amorphous In-Ga-Zn-O (In:Ga:Zn = 5:1:3), O atom (of a hydroxyl; neighbours In at 2.11 Å (which has 6 O), Zn at 2.13 Å (5 O); H at 1.008 Å; 1.01 Å from the defect) at interstitial H (charge +1; as a hydroxyl; nearest metals In at 2.5 Å, In at 2.6 Å, Zn at 2.6 Å, In at 2.7 Å and Zn at 2.7 Å) by HSE06 on r²SCAN geometries (remark: such values missed their lab check; a learned potential made the glass) => ¹⁷O quadrupolar coupling constant C_Q -4.39 MHz, electric field gradient asymmetry parameter 0.69
amorphous oxide of In and Ga in the atomic ratio 1:5, O atom (bonded to 2 In and 2 Ga; 3.89 Å from the defect) at interstitial H (charge +1; as a hydroxyl; nearest metals Ga at 2.3 Å, Ga at 2.5 Å, In at 2.8 Å, Ga at 2.8 Å and In at 3.3 Å) by HSE06 on r²SCAN geometries (remark: such values missed their lab check; a learned potential made the glass; includes a lasting rearrangement of the glass; the sign means little, as η is near 1) => ¹⁷O quadrupolar coupling constant C_Q -2.76 MHz
amorphous In-Ga-Zn-O (In:Ga:Zn = 3:2:1), O atom (bonded to 3 In and 1 Ga; 2.83 Å from the defect) at interstitial H (charge -1; as a hydroxyl; nearest metals In at 2.6 Å, Zn at 2.6 Å, In at 2.7 Å, Ga at 2.8 Å and Ga at 3.0 Å) by LAK on r²SCAN geometries (remark: such values missed their lab check; a learned potential made the glass; it may ionize in a larger cell; metals trap two of the electrons, and in HSE06 such forms are almost never as stable as charge +1; the sign means little, as η is near 1) => ¹⁷O quadrupolar coupling constant C_Q -3.40 MHz
amorphous In-Ga-Zn-O (In:Ga:Zn = 1:3:6), O atom (bonded to 2 Ga and 1 Zn; 2.77 Å from the defect) at interstitial H (charge -1; as a hydroxyl; nearest metals Zn at 2.4 Å, Zn at 2.4 Å, Ga at 2.6 Å, In at 2.7 Å and Ga at 3.0 Å) by HSE06 on r²SCAN geometries (remark: such values missed their lab check; a learned potential made the glass; metals trap two of the electrons, and in HSE06 such forms are almost never as stable as charge +1; includes a lasting rearrangement of the glass) => ¹⁷O quadrupolar coupling constant C_Q 5.58 MHz
amorphous In-Ga-Zn-O (In:Ga:Zn = 4:1:1), O atom (bonded to 1 In and 2 Zn; 3.71 Å from the defect) at an O vacancy (charge 0; the missing O was bonded to 3 In and 1 Zn; nearest metals In at 1.9 Å, In at 2.2 Å, Zn at 2.5 Å, In at 2.6 Å and Ga at 3.2 Å) by HSE06 on r²SCAN geometries (remark: such values missed their lab check; a learned potential made the glass) => ¹⁷O quadrupolar coupling constant C_Q 4.75 MHz
amorphous oxide of Ga and Zn in the atomic ratio 5:1, O atom (bonded to 3 Ga; 3.76 Å from the defect) at interstitial H (charge +1; as a hydroxyl; nearest metals Ga at 2.5 Å, Ga at 2.6 Å, Ga at 3.1 Å, Ga at 3.4 Å and Ga at 3.5 Å) by r2SCAN meta-GGA (remark: such values missed their lab check; a learned potential made the glass) => ¹⁷O quadrupolar coupling constant C_Q 5.61 MHz, electric field gradient asymmetry parameter 0.83
amorphous Ga-Zn oxide (Ga:Zn = 1:2), O atom (bonded to 1 Ga and 3 Zn; 3.72 Å from the defect) at an O vacancy holding two H (charge 0; as two H on metals; the missing O was bonded to 1 Ga and 3 Zn; nearest metals Ga at 1.7 Å, Zn at 2.2 Å, Zn at 2.4 Å, Zn at 2.5 Å and Zn at 3.3 Å) by r2SCAN meta-GGA (remark: such values missed their lab check; a learned potential made the glass; includes a lasting rearrangement of the glass) => ¹⁷O quadrupolar coupling constant C_Q -2.56 MHz, electric field gradient asymmetry parameter 0.34
amorphous oxide of In and Ga in the atomic ratio 1:2, O atom (bonded to 1 In and 3 Ga at 1.90 to 2.54 Å), defect-free, melt-quenched sample 6 by LAK on r²SCAN geometries (remark: such values missed their lab check; a learned potential made the glass) => ¹⁷O quadrupolar coupling constant C_Q 2.75 MHz
amorphous oxide of Ga and Zn in the atomic ratio 2:1, O atom (bonded to 2 Ga and 1 Zn; 3.96 Å from the defect) at an O vacancy with one H 2.0 Å away (charge -1; as H on metal; the missing O was bonded to 2 Ga and 2 Zn; the metals nearest to the vacant site are Ga at 1.5 Å, Zn at 1.6 Å, Ga at 2.0 Å, Zn at 2.7 Å and Zn at 2.8 Å) by LAK on r²SCAN geometries (remark: such values missed their lab check; a learned potential made the glass; metals trap two of the electrons) => ¹⁷O quadrupolar coupling constant C_Q 4.87 MHz
amorphous oxide of In and Zn in the atomic ratio 1:5, O atom (bonded to 4 Zn; 3.49 Å from the defect) at interstitial H (charge -1; as a hydroxyl; nearest metals Zn at 2.4 Å, Zn at 2.6 Å, Zn at 2.7 Å, Zn at 2.9 Å and Zn at 3.0 Å) by HSE06 on r²SCAN geometries (remark: such values missed their lab check; a learned potential made the glass; it may ionize in a larger cell; metals trap two of the electrons, and in HSE06 such forms are almost never as stable as charge +1) => ¹⁷O quadrupolar coupling constant C_Q -1.24 MHz
amorphous In-Ga-Zn-O (In:Ga:Zn = 2:1:2), O atom (bonded to 2 In and 1 Zn at 1.87 to 2.08 Å), defect-free, melt-quenched sample 6 by LAK on r²SCAN geometries (remark: such values missed their lab check; a learned potential made the glass) => ¹⁷O quadrupolar coupling constant C_Q 4.04 MHz
amorphous In-Ga oxide (In:Ga = 2:1), O atom (bonded to 2 In and 2 Ga at 1.91 to 2.52 Å), defect-free, quenched sample 4 by LAK on r²SCAN geometries (remark: such values missed their lab check; a learned potential made the glass) => ¹⁷O quadrupolar coupling constant C_Q 3.93 MHz
amorphous Ga-Zn oxide (Ga:Zn = 1:1), O atom (bonded to 3 Ga; 2.37 Å from the defect) at an O vacancy holding one H (charge -1; as H on metal; the missing O was bonded to 2 Ga and 1 Zn; nearest metals Ga at 1.4 Å, Ga at 2.0 Å, Zn at 2.0 Å, Ga at 3.3 Å and Ga at 3.5 Å) by r2SCAN meta-GGA (remark: such values missed their lab check; a learned potential made the glass; metals trap two of the electrons; includes a lasting rearrangement of the glass) => ¹⁷O quadrupolar coupling constant C_Q 5.75 MHz, electric field gradient asymmetry parameter 0.46
amorphous Ga-Zn oxide (Ga:Zn = 1:5), O atom (bonded to 1 Ga and 3 Zn; 3.16 Å from the defect) at an O vacancy (charge +2; the missing O was bonded to 4 Zn; nearest metals Zn at 1.9 Å, Zn at 2.0 Å, Zn at 2.3 Å, Zn at 2.4 Å and Ga at 2.9 Å) by r2SCAN meta-GGA (remark: such values missed their lab check; a learned potential made the glass) => ¹⁷O quadrupolar coupling constant C_Q 5.07 MHz, electric field gradient asymmetry parameter 0.07
amorphous In-Ga-Zn oxide (In:Ga:Zn = 3:1:1), O atom (neighbours Zn at 1.91 Å (which has 4 O), Zn at 1.97 Å (3 O), In at 2.04 Å (4 O); 2.39 Å from the defect) at an O vacancy (charge 0; the missing O was bonded to 2 In and 2 Zn; nearest metals Zn at 1.6 Å, Zn at 1.8 Å, In at 1.8 Å, In at 2.5 Å and Zn at 3.7 Å) by LAK on r²SCAN geometries (remark: such values missed their lab check; a learned potential made the glass) => ¹⁷O quadrupolar coupling constant C_Q 4.69 MHz, electric field gradient asymmetry parameter 0.77
amorphous oxide of In and Ga in the atomic ratio 3:1, O atom (bonded to 4 In; 3.22 Å from the defect) at interstitial H (charge +1; as a hydroxyl; nearest metals Ga at 2.4 Å, In at 2.6 Å, In at 2.7 Å, In at 2.8 Å and In at 3.1 Å) by LAK on r²SCAN geometries (remark: such values missed their lab check; a learned potential made the glass; the sign means little, as η is near 1) => ¹⁷O quadrupolar coupling constant C_Q -2.06 MHz
amorphous In-Ga-Zn oxide (In:Ga:Zn = 1:4:1), O atom (bonded to 2 Ga and 1 Zn; to 3 Ga without the defect; 2.52 Å from the defect) at interstitial H (charge -1; as a hydroxyl; nearest metals Ga at 2.4 Å, Ga at 2.4 Å, Ga at 2.5 Å, In at 2.6 Å and Ga at 2.8 Å) by HSE06 on r²SCAN geometries (remark: such values missed their lab check; a learned potential made the glass; metals trap two of the electrons, and in HSE06 such forms are almost never as stable as charge +1; includes a lasting rearrangement of the glass) => ¹⁷O quadrupolar coupling constant C_Q 4.25 MHz
amorphous In-Ga-Zn-O (In:Ga:Zn = 2:1:3), O atom (bonded to 1 In, 1 Ga and 1 Zn; 2.57 Å from the defect) at an O vacancy holding one H (charge -1; as H on metal; the missing O was bonded to 2 In and 1 Ga; nearest metals In at 1.9 Å, Ga at 1.9 Å, In at 2.4 Å, Zn at 2.6 Å and Zn at 3.3 Å) by HSE06 on r²SCAN geometries (remark: such values missed their lab check; a learned potential made the glass; it may ionize in a larger cell; metals trap two of the electrons, and in HSE06 such forms are almost never as stable as charge +1) => ¹⁷O quadrupolar coupling constant C_Q 4.46 MHz
amorphous In-Zn oxide (In:Zn = 5:1), O atom (bonded to 3 In and 1 Zn; to 3 In without the defect; 2.89 Å from the defect) at interstitial H (charge -1; as a hydroxyl; nearest metals In at 2.7 Å, In at 2.7 Å, In at 2.9 Å, In at 3.3 Å and In at 3.3 Å) by HSE06 on r²SCAN geometries (remark: such values missed their lab check; a learned potential made the glass; metals trap two of the electrons, and in HSE06 such forms are almost never as stable as charge +1; includes a lasting rearrangement of the glass) => ¹⁷O quadrupolar coupling constant C_Q -3.68 MHz
amorphous In-Ga-Zn-O (In:Ga:Zn = 10:1:1), O atom (bonded to 3 In and 1 Zn; to 3 In without the defect; 3.62 Å from the defect) at interstitial H (charge -1; as a hydroxyl; nearest metals Ga at 2.7 Å, Zn at 2.7 Å, In at 2.8 Å, In at 3.0 Å and In at 3.2 Å) by r2SCAN meta-GGA (remark: such values missed their lab check; a learned potential made the glass; it may ionize in a larger cell; metals trap two of the electrons, and in HSE06 such forms are almost never as stable as charge +1; includes a lasting rearrangement of the glass) => ¹⁷O quadrupolar coupling constant C_Q 1.58 MHz, electric field gradient asymmetry parameter 0.43
amorphous In-Zn oxide (In:Zn = 1:1), O atom (bonded to 1 In and 2 Zn at 1.88 to 2.04 Å), defect-free, quenched sample 5 by LAK on r²SCAN geometries (remark: such values missed their lab check; a learned potential made the glass) => ¹⁷O quadrupolar coupling constant C_Q 3.29 MHz
amorphous In-Ga-Zn-O (In:Ga:Zn = 1:3:2), O atom (bonded to 2 Ga and 1 Zn; 3.86 Å from the defect) at an O vacancy with one H 2.5 Å away (charge -1; as H on metal; the missing O was bonded to 2 In, 1 Ga and 1 Zn; the metals nearest to the vacant site are In at 1.8 Å, In at 1.9 Å, Ga at 2.3 Å, Zn at 2.5 Å and Zn at 3.7 Å) by r2SCAN meta-GGA (remark: such values missed their lab check; a learned potential made the glass; metals trap two of the electrons, and in HSE06 such forms are almost never as stable as charge +1) => ¹⁷O quadrupolar coupling constant C_Q -2.77 MHz, electric field gradient asymmetry parameter 0.71
amorphous In-Ga-Zn oxide (In:Ga:Zn = 2:3:1), O atom (bonded to 1 In and 2 Ga at 1.82 to 2.32 Å), defect-free, quenched sample 5 by LAK on r²SCAN geometries (remark: such values missed their lab check; a learned potential made the glass) => ¹⁷O quadrupolar coupling constant C_Q 5.29 MHz
amorphous In-Ga-Zn-O (In:Ga:Zn = 5:1:6), O atom (bonded to 4 In; 2.99 Å from the defect) at an O vacancy holding one H (charge -1; as H on metal; the missing O was bonded to 2 In and 2 Zn; nearest metals Zn at 2.0 Å, In at 2.0 Å, Zn at 2.2 Å, In at 2.4 Å and Zn at 3.1 Å) by r2SCAN meta-GGA (remark: such values missed their lab check; a learned potential made the glass; it may ionize in a larger cell; metals trap two of the electrons, and in HSE06 such forms are almost never as stable as charge +1) => ¹⁷O quadrupolar coupling constant C_Q -3.89 MHz, electric field gradient asymmetry parameter 0.29